We ran MACE-MPA-0 (machine-learned potential) on a substitutional K impurity at the Rb site in vacancy-ordered double perovskite rubidium hexachlorostannate(IV) [Fm-3m] (1 in 8) and found that its substitution energy is 0.2 eV.

We ran HSE06 hybrid DFT on Mo<sub>Ti</sub> in HfZrTi<sub>2</sub>N<sub>4</sub> [P4/mmm] (1 out of 8) (remark: doubtful) and found that its substitution energy is 3.0 eV.

When a Mo<sub>8</sub>Ru(110) slab [I4/mmm] (13.2 Å thick layer) is calculated with r2SCAN meta-GGA (remark: doubtful), the density of states within about 0.2 eV of the Fermi level is 0.975 states/eV per atom.

We ran r2SCAN+SOC on a LaRhGe(11-20) slab [P6<sub>3</sub>/mmc] (8.5 Å thick layer) and found that its work function is 3.8 eV.

We ran r2SCAN+D3(BJ)-ATM+SOC on Sr2TeH2 [I4/mmm] (remark: doubtful) and found that its hole mass (harmonic mean over directions) is 0.649 m_e.

We ran HSE06 hybrid DFT on Zr<sub>Y</sub> in Ba<sub>2</sub>YPdO<sub>6</sub> [Fm-3m] (1 out of 4) (remark: doubtful: the cells may be in different spin or electronic states, so their differences needn't come from the stated change) and found that its density of states within about 0.4 eV of the Fermi level is 0.457 states/eV per atom.

When GaSeTe [P1] is calculated with DFT (PBEsol), the volume is 26 Å³/atom.

When an AuAlS<sub>2</sub>(001) slab [C2/c] (11.7 Å thick layer) is calculated with r2SCAN meta-GGA, the electron affinity is 3.8 eV.

We ran BEEF-vdW on neutral V<sub>S</sub> in a sheet of In<sub>2</sub>S<sub>2</sub>Se (35 atoms per supercell, pure elements as reference) (remark: doubtful: it includes the strain energy of another functional's geometry) and found that its defect formation energy is 1.6 eV.

We ran r2SCAN meta-GGA on Sr<sub>2</sub>Sn<sub>2</sub>Bi [Cmmm] and found that its volume is 34 Å³/atom.

When a sheet of YFBr2 [P63/mmc] (1 layer) is calculated with rSCAN, the computed smallest direct gap is 4.440 eV.

We ran r2SCAN meta-GGA on MgScPt [P31m] and found that its lattice constant a is 7.077 Å and its lattice constant c is 3.917 Å.